Calculated properties

We ran HISS on ZrVBr6 (space group P-31m) (at 4.5 GPa) and found that its calculated electronic band gap is 2.85 eV.

When rhombohedral Ti3NbC2 (space group R-3m, No. 166) is calculated with MACE-MPA-0 (machine-learned potential), the bulk modulus K is 158 GPa.

When orthorhombic SrS3 (strontium trisulfide) (space group Aea2, No. 41) is calculated with PBEsol (remark: without LO-TO splitting), the highest optical phonon frequency at Γ is 471 1/cm.

We ran r2SCAN on rhombohedral BaSrHf2O6 (space group R3, No. 146) (+2.25% [0001]/[11-20] shear strain) and found that its calculated minimum direct energy gap is 5.159 eV.

When BaMnAs (space group P4/nmm) is calculated with rVV10, the ΔHf is -0.49 eV/atom.

We ran PET-OMAD-S (machine-learned potential) on monoclinic MgMoSe4 (space group P2/c, No. 13) (remark: without LO-TO splitting) and found that its highest optical phonon frequency at Γ is 261 1/cm.

We ran MACE-MPA-0 (machine-learned potential) on tetragonal HfZrSn2Te8 (space group I-4m2, No. 119) (remark: without LO-TO splitting) and found that its highest optical phonon frequency at Γ is 165 1/cm.

When trigonal Mg2Pd3Sb (space group P-3m1, No. 164) ((0001)-plane biaxial strain: -1.2%) is calculated with r2SCAN, the lowest zone-centre optic mode frequency (negative when imaginary) is 73.54 1/cm.